Sc/AlP(110) contact; r²SCAN with HSE06 band edges (remark: this method failed a lab check: a barrier's change between two contacts on one III–V crystal; this method failed a lab check: a barrier's change between two nitrides or other such compounds on Si or Ge); electron barrier height: 0.28 eV; hole barrier height: 1.98 eV